DFT results

Compound, Space group, Case, Method, Remark, Compression modulus [GPa], observed
AlGaInAs₃, P3m1, -, PBE, -, 56, -
manganese metal, Fm3̄m, -, LDA, doubtful, 333, Mn (I-43m): bulk modulus 124 GPa (compressibility)
In₅P₄As, R3m, -, PET-MAD-S 1.6 (machine-learned potential), -, 63, -
cubic lead hafnate, Pm3̄m, -, PBE, -, 166, "PbHfO3 (orthorhombic perovskite, Pbam): bulk modulus 142 GPa"
L10 GaTi, P4/mmm, -, r2SCAN, -, 128, -
Zn₃Cd₂SeTe₄, Imm2, -, PET-MAD-S 1.6 (machine-learned potential), -, 45, -
MgGeO3, R32, -, rigid-ion Morse (force field), -, 197, "MgGeO3 (ilmenite, R-3): bulk modulus 195 GPa (diamond-anvil powder XRD)"
β-gallium(III) nitride, -, -, LDA, -, 202, "GaN (wurtzite, P63mc): bulk modulus 210 GPa (300 K, adiabatic, from the measured elastic constants)"
Ti₂Zr₃HfN₆, P3̄m1, -, SevenNet-l3i5 (machine-learned potential), -, 253, -
half-Heusler SnPdTi, F4̄3m, -, optB88-vdW, -, 114, -
NiVHfSi₂, I4̄m2, -, SevenNet-l3i5 (machine-learned potential), -, 168, -
B₂NP, R3m, -, GFN1-xTB (tight binding), -, 214, -
Sn, Pm-3m, -, PBEsol, -, 54, Sn (I41/amd): bulk modulus 53 GPa
AgNiCo₂, I4/mmm, -, PET-OMat-S (machine-learned potential), -, 160, -
AlGaBP₃, C222₁, -, MACE-MPA-0 (machine-learned potential), -, 88, -
Ga₅In₃N₈, Pm, -, GFN1-xTB (tight binding), -, 91, -
Y2GaAlP4, Cm, -, PET-OMat-S (machine-learned potential), -, 43, -
MnFe₂, P3̄m1, -, MEAM (force field), not the ground state, 160, -
Al4Ga3P5As2, R3m, -, PET-OMAD-S (machine-learned potential), -, 77, -
Nb₆TaC₇, R3̄m, -, PET-MAD-S 1.6 (machine-learned potential), -, 225, -
InSbSeTe₂, R3m, -, PET-OMat-S+D3(BJ) (machine-learned potential), -, 34, -
Sn₂In₃CuAg₂, Pm, -, SevenNet-0 (machine-learned potential), doubtful: it relaxed to a cell whose proportions differ from the given one's by over 8%, 53, -
Al₂NP, P4̄m2, -, PET-MAD-S 1.6 (machine-learned potential), -, 134, -
AlGaP₂, R3m, at the lattice parameters of GaAlAs₂, PBE, -, 43, -
AuCu3-type Pd₃La, -, -, PBEsol, -, 130, -
Cu₂CdO₃, I4̄m2, -, PET-OMat-S (machine-learned potential), -, 102, -
CdO, Fm-3m, -, PBE, -, 127, "bulk modulus 148 GPa (monteponite, 298 K, isothermal, K' fixed at 4)"
TaSiC2, R3m, -, PET-MAD-S 1.6 (machine-learned potential), -, 207, -
InSc₃N₄, R3̄m, -, PET-OMat-S (machine-learned potential), -, 184, -
SnGe11, P3m1, -, PET-OMAD-S (machine-learned potential), -, 58, -
zinc-blende gallium bismuthide, -, -, r²SCAN+D4, -, 44, -
Au3SbS3, R3c, -, PET-OMat-S+D3(BJ) (machine-learned potential), -, 48, -